First-principles data

With DFT (r2SCAN), we obtain for a (001) slab of Au5Zn2Al2 (space group C2/m) (10.4 Å film) an electronic DOS in a window of about ±0.2 eV centered on the Fermi energy of 0.239 states/eV per atom.